Computed values

Sn2Ge3C in P3m1, No. 156, +1.2% biaxial strain in the (10-10) plane; DFT (r2SCAN); frequency of the lowest Γ-point optical mode (negative values denote imaginary frequencies): 48.00 cm⁻¹